According to RPBE, SiO2 (space group #152) (alpha-quartz form, loaded perpendicular to (0001), transverse cell dimensions held constant) (remark: past the peak, where the crystal may have given way) has a true tensile stress (at 36.8% tensile strain) of 46.7 GPa.
According to PBE0-D3(BJ)//ωB97X-D3(BJ), the gas-phase dissociative ionization e⁻ + In(Me-amd) → In + Me-amd⁺ (rearranged) + 2 e⁻ (Me-amd: N,N'-dimethylacetamidinato) (remark: not checked against measurements) has a thermochemical threshold energy at 0 K of 11.33 eV.
At the CCSD(T)//ωB97X-D3(BJ) level, I atom elimination from SiFClI2 upon gas-phase electron capture to leave the SiFClI⁻ anion (remark: not checked against measurements) shows a thermochemical threshold energy at 0 K of 0.07 eV.
According to transition-state theory on PBEsol, a single Rh adatom on Rh(110) (remark: the same calculation in r2SCAN+rVV10 missed its lab check on barriers; functionals disagree on its spin; the prefactor is assumed, and may be tenfold off) has a rate per path of exchange with a surface atom (25 °C) of 0.0021 s⁻¹, a rate per path of exchange with a surface atom (100 °C) of 2.0 s⁻¹, a rate per path of exchange with a surface atom (250 °C) of 4900 s⁻¹ and a rate per path of exchange with a surface atom (400 °C) of 380000 s⁻¹.
According to DD-RSH-CAM, Cr_Ge in cristobalite-like GeSe2 (space group #122) has a distance from the Cr atom to its nearest neighbour, Se (charge -2) of 2.53 Å and a displacement of the Cr atom from the lattice site (charge -2) of 0.04 Å.
At the r2SCAN+rVV10 level, wurtzite Al0.83Sc0.17N with oxygen substituted on 6.25% of anion sites and a compensating cation-vacancy concentration of 2.08% of cation sites (zero external stress, random alloy modelled by one Al39Sc8N45O3 SQS, no domain walls) (remark: not checked against measurements) shows an elastic constant C11 of 339 GPa, an elastic constant C12 of 142 GPa, an elastic constant C13 of 121 GPa, an elastic constant C33 of 266 GPa and an elastic constant C44 of 107 GPa.
According to r2SCAN, an O atom (neighbours In at 2.12 Å (which has 6 O), In at 2.14 Å (6 O), In at 2.20 Å (5 O), In at 2.25 Å (6 O); 2.53 Å from the defect) at interstitial H (charge -1; as H on metal; nearest metals In at 1.9 Å, In at 1.9 Å, In at 2.5 Å, In at 2.8 Å and Zn at 3.3 Å) in amorphous phase of In-Ga-Zn-O with 5:1:3 cation stoichiometry (remark: such values missed their lab check; a learned potential made the glass; usually not the lowest form at this charge; the sign means little, as η is near 1) has a quadrupole coupling C_Q of ¹⁷O of 1.65 MHz and a field-gradient asymmetry η of 0.83.
At the ωB97M-V//ωB97X-D3(BJ) level, dissociative electron attachment to gas-phase LaHCl2 yielding H⁻ and LaCl2 (remark: not checked against measurements) shows a thermochemical threshold energy at 0 K of 2.24 eV.
According to r2SCAN+rVV10, the reaction aniline → C6H6N* + H* (by C-H scission) on clean Ir(111) (1.02 nm² surface unit cell) has a Bader charge of the reacting Ir atom at the transition state of 0.06 e, a Bader charge of the reacting C atom at the transition state of -0.16 e and a Bader charge of the reacting H atom at the transition state of 0.03 e.
According to r2SCAN+rVV10, one CO2 molecule in porous organosilicate glass (SiCOH) with a CH3:Si ratio of 2:3 (Si27C18O45H54 model) (most stable site in a single supercell, center 2.71 Å from the nearest unperturbed host atom, shortest guest–host distance d(O–H) = 2.76 Å) (remark: not checked against measurements; the glass is a bond-switching model) has a solution energy (from the free gas, negative if bound) of -0.45 eV and a zero-point correction to the solution energy of 0.02 eV.
At the r2SCAN level, ZB AlN containing 12.5% boron and 12.5% yttrium (cation basis) (fully relaxed, single Al36B6Y6N48 SQS) (remark: not checked against measurements) shows a lattice constant a of 4.415 Å.
At the ωB97M-V//ωB97X-D3(BJ) level, the gas-phase dissociation ZrMeF⁺ → ZrF + CH3⁺ (remark: not checked against measurements; a ground state's spin is unsure) shows a dissociation energy at 0 K of 6.05 eV.